Computed values

- La6BiO12 (space group R-3, no. 148): r2SCAN La phonon band center 122 cm⁻¹, Bi phonon band center 149 cm⁻¹, O phonon band center 325 cm⁻¹
- InCl (space group Cmcm, no. 63): r2SCAN+rVV10 and r2SCAN frequency of the strongest IR mode 105 cm⁻¹, intensity of the strongest infrared line 231 km/mol, total IR intensity 581 km/mol, highest polar LO phonon frequency 205 cm⁻¹
- BaMnPF (space group P4/nmm, no. 129), absolute temperature 300 K: r2SCAN frequency below which phonons contribute 50% of κL 52 cm⁻¹, frequency below which phonons contribute 90% of κL 148 cm⁻¹
- Hg(HF)2(AsF6)2 (space group P-1, no. 2): r2SCAN+rVV10 Hg phonon band center 78 cm⁻¹, As phonon band center 344 cm⁻¹, H phonon band center 1512 cm⁻¹, F phonon band center 339 cm⁻¹